Calculations on an interstitial Sb atom in sp²-bonded a-BN (charge 0, mean over cells' lowest sites) with r²SCAN (remark: the glass is a bond-switching model; the guest binds to a flaw of the glass in some cells) yield a net Bader charge of Sb of 0.65 e and a total magnetisation of 1 Bohr magnetons.
With r²SCAN, we obtain for a Sb substitutional on Al (Sb(Al)) in purple plague (AuAl2) (Fm-3m, #225) a Sb Bader charge of 0.12 e, a Sb magnetic moment of 0 Bohr magnetons, a trace of the relaxation volume tensor of 9.7 Å³, a closest Sb-Au contact of 2.71 Å and a closest Sb-Al contact of 3.09 Å.